Calculated properties

DFT-r2SCAN gives orthorhombic RuRh (space group Pmma, No. 51) a ΔHf of 0.03 eV/atom.

r2SCAN+rVV10 predicts that RbNbTe2 (space group P63/mmc) has a modulus of rigidity (G) of 28 GPa and a modulus of elasticity in tension of 71 GPa.